1. monoclinic BiSbTe$_3$ (No. 10), vanadium substitutional on Sb, ordered alloy, elemental reference states for all atomic chemical potentials: rev-vdW-DF2 with HSE06 band edges (remark: an unsure finite-size correction; not checked against measurements) formation energy with the Fermi level at midgap 0.14 eV, stable charge state q at midgap E$_F$ -1 e
2. monoclinic As2Se3 (P21/c), interstitial Ni, with the pure elements as reservoirs: HSE06 (remark: a lower state may be missing; a hybrid suits this metal reservoir poorly; not checked against measurements) formation energy with the Fermi level at midgap -0.13 eV, stable charge state q at midgap E$_F$ 1 e, charge-state +2 formation energy (E$_F$ at the VB maximum) -1.67 eV, charge-state +1 formation energy (E$_F$ at the VB maximum) -1.15 eV, charge-state 0 formation energy (E$_F$ at the VB maximum) 0.23 eV, charge-state -2 formation energy (E$_F$ at the VB maximum) 4.15 eV
3. rhombohedral Bi2Se3 (R-3m), interstitial As, with the pure elements as reservoirs: rev-vdW-DF2 with HSE06 band edges (remark: a lower state may be missing; not checked against measurements) formation energy with the Fermi level at midgap 0.93 eV, stable charge state q at midgap E$_F$ 3 e
4. cubic AlGa$_7$As$_8$ (No. 216), Se substitutional on As, ordered alloy, 16e, first shell of 1 Al and 3 Ga at 2.45 Å on average, atoms exchanged with elemental reservoirs: rev-vdW-DF2 with HSE06 band edges (remark: not checked against measurements) formation energy with the Fermi level at midgap -0.14 eV, stable charge state q at midgap E$_F$ 1 e
5. HfZrO4 (Cmmm), interstitial Ag, with the pure elements as reservoirs: r²SCAN with HSE06 band edges (remark: a lower state may be missing; not checked against measurements) formation energy with the Fermi level at midgap 3.60 eV, stable charge state q at midgap E$_F$ 1 e
6. zinc-blende ZnS (No. 216), B at an interstitial site, chemical potentials referenced to the elemental phases: r²SCAN with HSE06 band edges (remark: a lower state may be missing; not checked against measurements) formation energy with the Fermi level at midgap 4.12 eV, stable charge state q at midgap E$_F$ 1 e
7. Si2CN4 (Aea2), Ti on C's site, with the pure elements as reservoirs: r²SCAN with HSE06 band edges (remark: not converged with the cell's size; not checked against measurements) formation energy with the Fermi level at midgap -0.17 eV, stable charge state q at midgap E$_F$ 0.00 e
8. tetragonal ZnMgSe$_2$ (No. 115), P substitutional on Mg, ordered alloy, elemental reference states for all atomic chemical potentials: HSE06 (remark: not checked against measurements) formation energy with the Fermi level at midgap 4.70 eV, stable charge state q at midgap E$_F$ 1 e, charge-state +3 formation energy (E$_F$ at the VB maximum) 1.90 eV, charge-state +2 formation energy (E$_F$ at the VB maximum) 2.48 eV, charge-state +1 formation energy (E$_F$ at the VB maximum) 3.23 eV, charge-state 0 formation energy (E$_F$ at the VB maximum) 5.04 eV
9. cubic CdMg$_3$Te$_4$ (No. 215), Si substitutional on Cd, ordered alloy, elemental reference states for all atomic chemical potentials: r²SCAN+rVV10 with HSE06 band edges (remark: not checked against measurements) formation energy with the Fermi level at midgap 2.57 eV, stable charge state q at midgap E$_F$ 1 e
10. ZnTe, Er substitutional on Zn, chemical potentials referenced to the elemental phases: rev-vdW-DF2 with HSE06 band edges (remark: the guest's 4f shell is frozen; not checked against measurements) formation energy with the Fermi level at midgap -0.42 eV, stable charge state q at midgap E$_F$ 1 e
11. Al2SbAs (P-4m2), I on As's site, an ordered alloy, with the pure elements as reservoirs: r²SCAN+rVV10 with HSE06 band edges (remark: not converged with the cell's size; not checked against measurements) formation energy with the Fermi level at midgap 1.63 eV, stable charge state q at midgap E$_F$ 2 e
12. monoclinic Al$_7$InN$_8$ (No. 8), Pd substitutional on Al, chemically ordered alloy, 2a site, 4 N neighbors, mean bond length 1.91 Å, elemental reservoirs: HSE06 (remark: a hybrid suits this metal reservoir poorly; not checked against measurements) formation energy with the Fermi level at midgap 6.80 eV, stable charge state q at midgap E$_F$ -1 e, charge-state +1 formation energy (E$_F$ at the VB maximum) 6.06 eV, charge-state 0 formation energy (E$_F$ at the VB maximum) 6.95 eV, charge-state -1 formation energy (E$_F$ at the VB maximum) 9.07 eV, charge-state -2 formation energy (E$_F$ at the VB maximum) 12.21 eV
13. rhombohedral TiZrPb$_2$O$_6$ (No. 160), Pd substitutional on Zr, chemical potentials referenced to the elemental phases: r²SCAN with HSE06 band edges (remark: not checked against measurements) formation energy with the Fermi level at midgap 9.49 eV, stable charge state q at midgap E$_F$ -2 e
14. tetragonal TiBaO$_3$, Sc substitutional on Ba, chemical potentials referenced to the elemental phases: rev-vdW-DF2 with HSE06 band edges (remark: the perfect host is probably unstable at 0 K; not checked against measurements) formation energy with the Fermi level at midgap -0.66 eV, stable charge state q at midgap E$_F$ 1 e
15. rock-salt PbSe (Fm-3m), interstitial K, with the pure elements as reservoirs: r²SCAN+rVV10 with HSE06 band edges (remark: a lower state may be missing; the guest may have taken a host atom's site; not checked against measurements) formation energy with the Fermi level at midgap 0.50 eV, stable charge state q at midgap E$_F$ 1 e
16. tetragonal AlGaSb$_2$ (No. 115), K at an interstitial site, ordered alloy, elemental reference states for all atomic chemical potentials: HSE06 (remark: a lower state may be missing; not checked against measurements) formation energy with the Fermi level at midgap 1.48 eV, stable charge state q at midgap E$_F$ 1 e, charge-state +1 formation energy (E$_F$ at the VB maximum) 0.93 eV
17. cubic Al$_3$InP$_4$ (No. 215), Mo at an interstitial site, ordered alloy, elemental reference states for all atomic chemical potentials: rev-vdW-DF2 with HSE06 band edges (remark: a lower state may be missing; not checked against measurements) formation energy with the Fermi level at midgap 3.18 eV, stable charge state q at midgap E$_F$ 0.00 e
18. cubic AlIn$_3$As$_4$ (No. 215), Pd substitutional on Al, ordered alloy, elemental reference states for all atomic chemical potentials: r²SCAN+rVV10 with HSE06 band edges (remark: not checked against measurements) formation energy with the Fermi level at midgap 2.56 eV, stable charge state q at midgap E$_F$ 0.00 e